DFT results

DFT-PBEsol gives the tungsten vanadium nitride WV7N8 in P-3m1 a mean atomic volume of 9 Å³/atom.
DFT-PBE predicts that the magnesium copper aluminum oxide MgCuAl4O8 in F-43m has a mean atomic volume of 10 Å³/atom.